Zn at the Σ3 (111)[1-10] symmetric tilt grain boundary in fcc Rh, one solute atom per 0.75 nm²
functional: r2SCAN meta-GGA
remark: not checked against measurements; the host has moments that may be an artifact
segregation energy to the free surface, referenced to a substitutional solute in bulk Rh, most favourable site on either fracture surface (negative favours segregation): -0.54 eV

coherent Rh(111)/Ru(0001) interface doped with Ni, one solute atom per 0.75 nm², matched at 1:1 surface cells, rotated by 0°, Ru strained by -0.6% and -0.6%
functional: r2SCAN meta-GGA
remark: not checked against measurements; an idealized interface, with no sites tried inside the Ru; the host has moments that may be an artifact; the conductor would break within itself first
surface segregation energy of the solute at the Ru fracture surface relative to a substitutional site in bulk Rh (negative = favorable): 0.54 eV

interfacial Mn in the Rh(111)/bcc-Ta(110) coincidence-lattice supercell, one solute atom per 0.75 nm², matched at 6:5 surface cells, rotated by 19.5°, Ta strained by -0.4% and -2.4%
functional: r2SCAN meta-GGA
remark: not checked against measurements; an idealized interface, with no sites tried inside the Ta; the host has moments that may be an artifact; the conductor would break within itself first
surface segregation energy of the solute at the Ta fracture surface relative to a substitutional site in bulk Rh (negative = favorable): 0.90 eV